Si vacancy near the interface of a Hf$_{0.5}$Zr$_{0.5}$O$_2$/SiO$_2$ stack on Si(001), in Si, 7.2 Å from interface 1 (upper Si(001) face in contact with SiO$_2$), site coordinated by 4 Si; TASK (remark: one site in one model; shallow levels aren't counted; a nearby site is lower; a lower state of another sort isn't counted; the defect moves or rebonds away from this site); q(E$_F$ = E$_{VBM}$), Si: 1 e; stable defect charge at the n-type limit of the Si gap (E$_F$ = E$_{CBM}$): -2 e